{"compound": "Cu7Be4Zn3", "space_group": "P4/mmm", "method": "r²SCAN", "density [g/cm³]": 7.45, "energy above competing phases [meV/atom]": 9, "cohesive energy [eV/atom]": 3.46, "states at Fermi level [per eV per atom]": 0.24}
{"compound": "Li2Mg4NiMnO8", "space_group": "C2/m, #12", "method": "r²SCAN+rVV10", "calculated band gap [eV]": 0.60}
{"compound": "KMnO2", "space_group": "C2/m", "method": "PBEsol", "energy of formation [eV/atom]": -1.64}
{"compound": "Ca2BeF6", "space_group": "C2, #5", "method": "HSE06", "calculated least direct gap [eV]": 10.05}
{"compound": "Eu4N2HCl", "space_group": "R-3m, #166", "method": "r²SCAN", "remark": "the magnetic order is undecided", "largest atomic moment [μB]": 6.65, "magnetisation [T]": 2.14, "size of the spin polarisation at Fermi level [%]": 100, "lead of parallel spins over the best other order [meV per magnetic atom]": 0.0}
{"compound": "LiB", "space_group": "P63/mmc, #194", "method": "r²SCAN+rVV10", "volume [Å³/atom]": 10.8}
{"compound": "Na2V2B2O9", "space_group": "P-3, #147", "method": "r²SCAN", "density [g/cm³]": 2.82, "energy above competing phases [meV/atom]": 118, "cohesive energy [eV/atom]": 5.70}
{"compound": "LaZrBO5", "space_group": "C2/c, #15", "method": "PBE", "energy of formation [eV/atom]": -3.04}
{"compound": "Ga2(BO3)F3", "space_group": "R32, #155", "method": "r²SCAN", "density [g/cm³]": 4.97, "cohesive energy [eV/atom]": 5.15}
{"compound": "BaLaNiRuO6", "space_group": "F-43m, #216", "method": "r²SCAN", "volume [Å³/atom]": 12.4}
{"compound": "CrVO3", "space_group": "R3c, #161", "system": "start: HSE06", "method": "G0W0 from HSE06", "band gap by G0W0 from HSE06 [eV]": 3.27, "least direct gap within one spin by G0W0 from HSE06 [eV]": 3.29, "splitting of the conduction edge between the spins by G0W0 from HSE06 [eV]": 0.00, "splitting of the valence edge between the spins by G0W0 from HSE06 [eV]": 0.00}
{"compound": "PF5", "space_group": "P63/mmc, #194", "method": "r²SCAN+D4", "lattice energy [kJ/mol]": 39.7}
{"compound": "Ca3Ti2O7", "space_group": "I4/mmm, #139", "method": "r²SCAN", "density [g/cm³]": 3.79, "energy above competing phases [meV/atom]": 44, "cohesive energy [eV/atom]": 6.32, "experiment": "Ca3Ti2O7 (Cmc21): density = 3.75 g/cm³ (annealed at 1200 C)"}
{"compound": "NaH2P3O6F6", "space_group": "C2/c, #15", "method": "evGW0", "calculated band gap [eV]": 11.10}
{"compound": "CsOs2P2", "space_group": "I4/mmm, #139", "method": "r²SCAN", "density [g/cm³]": 8.38, "energy above competing phases [meV/atom]": -65, "cohesive energy [eV/atom]": 5.21, "states at Fermi level [per eV per atom]": 0.49}
{"compound": "K2Li(BH4)(B12H12)", "space_group": "P1, #1", "system": "spin-paired calculation", "method": "r²SCAN", "density [g/cm³]": 1.25, "cohesive energy [eV/atom]": 4.17}
{"compound": "Cs4PbMnSe4", "space_group": "I222", "method": "PBE", "net moment [μB/atom]": 0.00}
{"compound": "KB2F7", "space_group": "P-421m, #113", "method": "PBE", "calculated least direct gap [eV]": 7.98}
{"compound": "YF3", "space_group": "P63/mmc, #194", "method": "optB86b-vdW", "net moment [μB/atom]": 0.00}
{"compound": "1T-MnSe2", "space_group": "P-3m1", "method": "r²SCAN", "energy of formation [eV/atom]": -0.68, "experiment": "MnSe2 (Pa-3): formation enthalpy = -180.5 kJ/mol (298 K)"}
{"compound": "Rb4N5(N3)I2", "space_group": "Pmm2, #25", "method": "r²SCAN+rVV10", "net moment [μB/atom]": 0.00}
{"compound": "LuCoTe", "space_group": "F-43m, #216", "method": "r²SCAN", "energy of formation [eV/atom]": -0.68}
{"compound": "NaLiS", "space_group": "P4/nmm, #129", "method": "r²SCAN", "net moment [μB/atom]": 0.00}
{"compound": "Zr3S2Cl6", "space_group": "P-3m1, #164", "method": "PBEsol", "energy of formation [eV/atom]": -1.79}